DFT results

Q: What does r2SCAN+rVV10 give for NaInTe2 (I4/mcm)?
A: The formation energy from the elements is -0.73 eV/atom.

Q: What does r²SCAN give for NbNiOs (Pnma)?
A: The net magnetization is 0.00 Bohr magnetons per atom.

Q: What does r²SCAN give for Pd6Ag5Zn (P4/mmm) (spin-orbit: if heavy)?
A: The r2SCAN electron-phonon resistivity at room temperature in the lowest-resistivity direction, including any SOC correction is 2.31 micro-ohm cm, the ρ_max/ρ_min over directions (r2SCAN, SOC-corrected where applicable) is 1.07, the r2SCAN Ziman electron-phonon resistivity at 77 K, SOC-corrected where applicable is 0.42 micro-ohm cm, the (1/ρ)(dρ/dT) of the phonon-limited resistivity at room temperature in r2SCAN with any SOC correction is 0.353 % per K, the Drude scattering time τ at room temperature is 47.8 fs and the intraband plasma energy at the r2SCAN level is 6.59 eV.

Q: What does HSE06 give for Ge2N3H (P-3)?
A: The calculated energy band gap is 4.10 eV.

Q: What does r²SCAN give for CaLaAgSb2 (Cmc21) (remark: without spin-orbit coupling)?
A: The calculated energy band gap is 0.08 eV.

Q: What does r2SCAN+U give for the NaNbSb2O6 (210) surface (Pa-3)?
A: The surface formation energy is 0.73 J m-2.

Task: estimate the B3LYP result for Ca2TiO4 (I4/mmm).
Answer: formation energy from the elements -3.35 eV/atom

Task: estimate the r²SCAN result for TiVOs6B16 (R3m).
Answer: net magnetization 0.00 Bohr magnetons per atom

Q: What does HSE06 give for MgMo2O7 (P21/c)?
A: The formation energy from the elements is -2.16 eV/atom.

Q: What does r2SCAN+U give for Fe2F9 (R32)?
A: The shear modulus is 19 GPa and the Young's modulus (Y) is 47 GPa.

Task: estimate the r2SCAN+D4 result for TiTa2 (P-3m1).
Answer: formation energy from the elements 0.05 eV/atom

Task: estimate the r²SCAN result for the WMo2Re (211) surface (Fm-3m).
Answer: surface formation energy 3.24 J m-2

Task: estimate the Boltzmann equation in PET-OMat, on a structure that the potential relaxed and DFT didn't result for NiPtO3 (R-3) (temperature: 300, grain: 50).
Answer: coherence (tunnelling) conductivity normalised to total κL at room temperature (BTE, MLIP force constants) 0.88 %, proportion of heat-carrying phonon scattering due to 4-phonon interactions at room temperature (Peierls-Boltzmann equation, machine-learning force field) 5.7 %, Λ50 at room temperature (phonon BTE, MLIP) 98.6 nm, κ_lat (a axis, 300 K, MLIP-BTE) 23.79 W/m·K, κph,b (300 K, MLIP + BTE) 23.79 W/m·K and phonon thermal conductivity along the c axis at room temperature from the BTE with an ML potential 14.07 W/m·K

Task: estimate the r²SCAN result for CdZnO2 (P3m1).
Answer: net magnetization 0.00 Bohr magnetons per atom

Q: What does r²SCAN give for the SrPb3O (001) surface (P4/nmm)?
A: The surface formation energy is 0.15 J m-2.

Task: estimate the r²SCAN result for In2GaAl2O6N (P63mc).
Answer: density ρ 5.83 g/cm3, energy relative to competing phases 52 meV per atom and atomization energy per atom 5.26 eV/atom

Task: estimate the HSE06 result for VCr2MnAl (R3m).
Answer: calculated minimum direct band gap 0.55 eV

Q: What does r²SCAN give for Y5Ga2Pb13 (P2/m)?
A: The shear modulus is 15 GPa and the Young's modulus (Y) is 42 GPa.

Task: estimate the a learned potential, on a structure that the potential relaxed and DFT didn't result for Tl2ReTcS4 (Cm).
Answer: volume of the MLFF-optimized structure without DFT optimization 23.94 Å³/atom, ΔEf with both energy and relaxation from an ML potential instead of DFT -0.467 eV/atom and ML-potential decomposition energy (negative if stable, structure relaxed by the potential and not by DFT) 62 meV per atom

Task: estimate the r²SCAN result for Bi2PoO2 (I4/mmm).
Answer: shear modulus 34 GPa and Young's modulus (Y) 88 GPa

Task: estimate the r²SCAN result for the LaRhPdSn2 (011) surface (P21/m).
Answer: surface formation energy 1.14 J m-2

Q: What does PBE0, of the electrons alone, at long wavelengths give for Ca2Ti3O8 (R-3m)?
A: The optical anisotropy Δn is 0.298 and the optical index n is 2.031.

Task: estimate the r²SCAN result for the Mg2Hg (110) surface (P4/nmm).
Answer: electron work function 3.85 eV

Q: What does AMSET without the carriers' screening of phonons (r2SCAN's bands fitted to HSE06's, with spin-orbit coupling) give for RaBa2SrCe3ThAs8 (C2/m) (temperature: 600, bands: hse06, carriers: holes, doping: 19)?
A: The hole mobility at 600 K (AMSET) is 8 cm² V⁻¹ s⁻¹, the AMSET hole mobility along the second-best axis at 600 K is 8 cm² V⁻¹ s⁻¹, the ratio of POP to total scattering rate for holes in the pristine crystal at T = 600 K is 95 %, the hole POP scattering rate at 600 K (undoped crystal) is 175.7 per ps, the μh (p = 10¹⁹ cm⁻³, 600 K, AMSET) is 8 cm² V⁻¹ s⁻¹ and the AMSET electrical conductivity at 600 K for a hole concentration of 10¹⁹ cm⁻³ is 12 S/cm.